{"formula": "intermetallic PdPt₂Ag₁₂Au₂₁", "sg": "Pmmm", "xc": "DFT-r2SCAN", "magnetic moment per atom [μ_B/atom]": 0.0}
{"formula": "sodium metaphosphate (NaPO₃)", "sg": "P1̄", "xc": "DFT-r2SCAN", "magnetic moment per atom [μ_B/atom]": 0.0}
{"formula": "Ga₂₈As₆P₂₁N", "sg": "R3", "xc": "r²SCANh", "magnetic moment per atom [μ_B/atom]": 0.0}
{"formula": "ytterbium niobium carbide Yb₆Nb₃₄C₃₉", "sg": "I4/m", "xc": "DFT-r2SCAN", "magnetic moment per atom [μ_B/atom]": 0.0}
{"formula": "rhenium ruthenium phosphide ReRuP", "sg": "Pnma", "xc": "DFT-r2SCAN", "magnetic moment per atom [μ_B/atom]": 0.0}
{"formula": "intermetallic ThTc", "sg": "Cmcm", "xc": "DFT-r2SCAN", "remark": "the magnetic order is undecided", "magnetic moment per atom [μ_B/atom]": 0.1}
{"formula": "Tl₃In(PO₄)₄", "sg": "P2/m", "xc": "r²SCAN+rVV10", "magnetic moment per atom [μ_B/atom]": 0.0}
{"formula": "intermetallic FeNi₈Cu₆", "sg": "P3̄m1", "xc": "DFT-r2SCAN", "remark": "the magnetic order is undecided", "magnetic moment per atom [μ_B/atom]": 0.0}
{"formula": "Cd₃SeS₂", "sg": "Immm", "xc": "DFT-r2SCAN", "magnetic moment per atom [μ_B/atom]": 0.0}
{"formula": "Ni2IrGa3", "sg": "P-3m1", "xc": "DFT-r2SCAN", "magnetic moment per atom [μ_B/atom]": 0.0}
{"formula": "intermetallic Pd₄Au₃Bi", "sg": "I4/mmm", "xc": "r²SCAN+rVV10", "magnetic moment per atom [μ_B/atom]": 0.0}
{"formula": "zinc nickel iron oxide Zn₂NiFe₃O₈", "sg": "C2/m", "xc": "r²SCAN+U", "magnetic moment per atom [μ_B/atom]": 0.0}